Task: estimate the r²SCAN result for Nb3Au (Pm-3n).
Answer: D_calc 11.12 g/cc, decomposition energy (negative if stable) 5 meV atom⁻¹, cohesive energy 5.81 eV per atom and total density of states (TDOS) at EF 1.39 per eV per atom